According to r²SCAN+U, MgCoPdO<sub>4</sub> (space group No. 74) (600 K) has a median free path (heat carriers) of 56 nm, a median speed (heat carriers) of 3.4 km/s and a median lifetime (heat carriers) of 14 ps.
At the r²SCAN+rVV10 level, BaSbSe<sub>2</sub>F (space group No. 2) (300 K) shows a median free path (heat carriers) of 11 nm, a median speed (heat carriers) of 1.4 km/s and a median lifetime (heat carriers) of 8.9 ps.
At the r²SCAN+U level, ZnCoAl<sub>4</sub>O<sub>8</sub> (space group No. 216) (600 K) shows a median free path (heat carriers) of 38 nm, a median speed (heat carriers) of 4.3 km/s and a median lifetime (heat carriers) of 6.9 ps.
At the DFT (r2SCAN) level, BaMn<sub>2</sub>P<sub>2</sub> (space group No. 139) (300 K) shows a median free path (heat carriers) of 23 nm, a median speed (heat carriers) of 2.2 km/s and a median lifetime (heat carriers) of 12 ps.
According to r²SCAN+rVV10, ZrSe<sub>3</sub> (space group No. 11) (600 K) has a median free path (heat carriers) of 16 nm, a median speed (heat carriers) of 2.1 km/s and a median lifetime (heat carriers) of 7.1 ps.
At the DFT (r2SCAN) level, Ba<sub>6</sub>CeO<sub>8</sub> (space group No. 225) (300 K) shows a median free path (heat carriers) of 7.7 nm, a median speed (heat carriers) of 2.4 km/s and a median lifetime (heat carriers) of 4.1 ps.
At the DFT (r2SCAN) level, Ca<sub>2</sub>TeO<sub>5</sub> (space group No. 15) (600 K) shows a median free path (heat carriers) of 10 nm, a median speed (heat carriers) of 3.3 km/s and a median lifetime (heat carriers) of 2.4 ps.
At the DFT (r2SCAN) level, BaZn<sub>2</sub>Si<sub>2</sub>O<sub>7</sub> (space group No. 63) (300 K) shows a median free path (heat carriers) of 26 nm, a median speed (heat carriers) of 2.3 km/s and a median lifetime (heat carriers) of 9.3 ps.
According to DFT (r2SCAN), Ti<sub>5</sub>Al<sub>2</sub>C<sub>3</sub> MAX phase (300 K) has a median free path (heat carriers) of 45 nm, a median speed (heat carriers) of 3.4 km/s and a median lifetime (heat carriers) of 12 ps.
At the DFT (r2SCAN) level, Gd<sub>3</sub>BiO<sub>7</sub> (space group No. 63) (300 K) shows a median free path (heat carriers) of 22 nm, a median speed (heat carriers) of 2.7 km/s and a median lifetime (heat carriers) of 5.8 ps.
At the DFT (r2SCAN) level, CuAlCr4Se8 (space group F-43m) (at 600 K) shows a median free path (heat carriers) of 61 nm, a median speed (heat carriers) of 2.5 km/s and a median lifetime (heat carriers) of 17 ps.
According to DFT (r2SCAN), CaGaIrO<sub>6</sub> (space group No. 163) (600 K) has a median free path (heat carriers) of 11 nm, a median speed (heat carriers) of 2.6 km/s and a median lifetime (heat carriers) of 4.0 ps.
According to DFT (r2SCAN), orthorhombic MgSiN2 (space group Pna21) (at 600 K) has a median free path (heat carriers) of 74 nm, a median speed (heat carriers) of 5.6 km/s and a median lifetime (heat carriers) of 12 ps.
According to r²SCAN+rVV10, CuGaI<sub>3</sub>Br (space group No. 1) (300 K) has a median free path (heat carriers) of 16 nm, a median speed (heat carriers) of 1.3 km/s and a median lifetime (heat carriers) of 11 ps.
At the DFT (r2SCAN) level, SrAuO<sub>2</sub> (space group No. 12) (600 K) shows a median free path (heat carriers) of 12 nm, a median speed (heat carriers) of 1.9 km/s and a median lifetime (heat carriers) of 6.6 ps.
According to DFT (r2SCAN), tetragonal LaOF (600 K) has a median free path (heat carriers) of 6.3 nm, a median speed (heat carriers) of 2.8 km/s and a median lifetime (heat carriers) of 2.3 ps.
At the DFT (r2SCAN) level, BaCaF2 (space group R-3m) (at 300 K) shows a median free path (heat carriers) of 59 nm, a median speed (heat carriers) of 2.4 km/s and a median lifetime (heat carriers) of 20 ps.
According to r²SCAN+U, ZnCr2O4 (space group Fd-3m) (at 600 K) has a median free path (heat carriers) of 91 nm, a median speed (heat carriers) of 3.7 km/s and a median lifetime (heat carriers) of 21 ps.
According to r²SCAN+U, Ca<sub>5</sub>FeSi<sub>6</sub>O<sub>18</sub> (space group No. 2) (300 K) has a median free path (heat carriers) of 29 nm, a median speed (heat carriers) of 3.9 km/s and a median lifetime (heat carriers) of 7.0 ps.
According to DFT (r2SCAN), LuYO<sub>2</sub>(O<sub>2</sub>) (space group No. 8) (600 K) has a median free path (heat carriers) of 23 nm, a median speed (heat carriers) of 3.0 km/s and a median lifetime (heat carriers) of 7.2 ps.
According to DFT (r2SCAN), Ta<sub>3</sub>Sn (space group No. 223) (600 K) has a median free path (heat carriers) of 5.8 nm, a median speed (heat carriers) of 2.0 km/s and a median lifetime (heat carriers) of 2.7 ps.
According to DFT (r2SCAN), Ba<sub>2</sub>Zn<sub>2</sub>AsPO (space group No. 8) (300 K) has a median free path (heat carriers) of 33 nm, a median speed (heat carriers) of 2.2 km/s and a median lifetime (heat carriers) of 12 ps.
At the DFT (r2SCAN) level, TlAgZnF<sub>6</sub> (space group No. 163) (300 K) shows a median free path (heat carriers) of 6.5 nm, a median speed (heat carriers) of 1.3 km/s and a median lifetime (heat carriers) of 4.4 ps.
At the DFT (r2SCAN) level, NiIn<sub>2</sub>S<sub>4</sub> (space group No. 74) (300 K) shows a median free path (heat carriers) of 170 nm, a median speed (heat carriers) of 2.9 km/s and a median lifetime (heat carriers) of 47 ps.
According to DFT (r2SCAN), monoclinic Sr<sub>2</sub>ZnWO<sub>6</sub> (600 K) has a median free path (heat carriers) of 3.0 nm, a median speed (heat carriers) of 2.4 km/s and a median lifetime (heat carriers) of 1.4 ps.
According to DFT (r2SCAN), Rb4SnO4 (space group P-1) (at 300 K) has a median free path (heat carriers) of 9.2 nm, a median speed (heat carriers) of 1.6 km/s and a median lifetime (heat carriers) of 5.4 ps.
At the r²SCAN+rVV10 level, ZrSiTe4 (space group Cmc21) (at 300 K) shows a median free path (heat carriers) of 50 nm, a median speed (heat carriers) of 1.7 km/s and a median lifetime (heat carriers) of 28 ps.
At the DFT (r2SCAN) level, AgMgCr<sub>4</sub>Se<sub>8</sub> (space group No. 216) (600 K) shows a median free path (heat carriers) of 57 nm, a median speed (heat carriers) of 2.0 km/s and a median lifetime (heat carriers) of 19 ps.
At the r²SCAN+rVV10 level, SrMg2Bi2 (space group P-3m1) (at 300 K) shows a median free path (heat carriers) of 43 nm, a median speed (heat carriers) of 1.6 km/s and a median lifetime (heat carriers) of 28 ps.
At the DFT (r2SCAN) level, Na<sub>2</sub>ZnGe<sub>2</sub>S<sub>6</sub> (space group No. 9) (300 K) shows a median free path (heat carriers) of 16 nm, a median speed (heat carriers) of 2.1 km/s and a median lifetime (heat carriers) of 6.6 ps.
According to r²SCAN+U, CoMnTeO<sub>6</sub> (space group No. 102) (600 K) has a median free path (heat carriers) of 33 nm, a median speed (heat carriers) of 3.9 km/s and a median lifetime (heat carriers) of 7.7 ps.
At the DFT (r2SCAN) level, θ-AlF<sub>3</sub> (600 K) shows a median free path (heat carriers) of 3.3 nm, a median speed (heat carriers) of 3.3 km/s and a median lifetime (heat carriers) of 0.92 ps.